Gd₂Co₂B₃C [P1] (at 6 GPa) was studied in MACE-MPA-0 (machine-learned potential), where its volume per atom equals 12.7 A^3/atom. ZrMnPt2 [Pmmm] (+0.5% biaxial strain in the (001) plane) was studied in DFT-PBEsol (remark: not the ground state), where its magnetization M equals 0.00 μB per atom. the Rh-Ni-Ga compound Rh₃NiGa₂ [P-3m1] (-2% uniaxial strain along [1-100]) was studied in DFT-r2SCAN, where its magnetization M equals 0.29 μB per atom. Within DFT-HSE06, the Mg-Ru-Pd-Pb compound Mg₃RuPd₂Pb₃ [P-62m] is found to have an electronic DOS in a window of about ±0.2 eV centered on the Fermi energy of 0.365 states/eV per atom. the lithium calcium iron oxide LiCaFeO₃ [C2] was studied in rigid-ion Morse (force field), where its Debye temperature (elastic) equals 585.3 K. the strontium aluminum zirconium oxide SrAl₂ZrO₆ [R32] was studied in LAK (remark: doubtful), where its harmonic mean of the directional hole effective masses equals 1.787 m_e. Within RPA@r2SCAN, the lithium rhodium selenide LiRhSe₂ [R-3m] is found to have an E_form of -0.79 eV per atom. Within optB86b-vdW, the Au-Mg compound Au₈Mg₃ [C2/m] (remark: doubtful: it includes the strain energy of another functional's geometry) is found to have an E_form of -0.43 eV per atom. Within PET-OMat-S (machine-learned potential), the Co-Ni-Al compound CoNiAl₃ [Imm2] (+1% biaxial strain in the (100) plane, other dimensions held) is found to have a strain energy per atom of 2.403 meV/atom and a mean biaxial stress (tension positive) of 2.797 GPa. the sodium lead gallium oxide NaPb₂GaO₄ [I-42m] was studied in DFT-PBEsol (remark: doubtful), where its direction-averaged optical dielectric constant equals 5.630 and its directionally averaged long-wavelength refractive index equals 2.373. ordered Mg₀.₅Cd₀.₅SiAs₂ [I-4] was studied in PBEsol+D3, where its B0 equals 71 GPa. Within DFT-PBEsol, the strontium tin lead oxide Sr₈SnPbO₁₂ [R-3] (-1% uniaxial strain along [11-20]) is found to have an energy at which optical absorption first reaches 10 per micrometre of 3.253 eV, a spectral reflectance at 589 nm of 13.91 %, a real refractive index (589 nm) of 2.190, an imaginary refractive index (589 nm) of 0.000, a real refractive index (193 nm) of 2.256 and an imaginary refractive index (193 nm) of 0.816.